Simulation summary

Q: What does r2SCAN give for Ca2PdGa6 [P-3m1, #164]?
A: The elastic stiffness C11 is 102 GPa, the elastic stiffness C12 is 42.5 GPa, the elastic stiffness C13 is 61.5 GPa, the elastic stiffness C33 is 98.9 GPa, the elastic stiffness C44 is 30.6 GPa and the elastic stiffness C14 is -0.6 GPa.